Calculated properties

We ran r²SCAN+rVV10 on W2Se3Te (#156) and found that its calculated band gap is 0.94 eV. When Cu2SO4 (#13) is calculated with rev-vdW-DF2, the calculated band gap is 0.85 eV.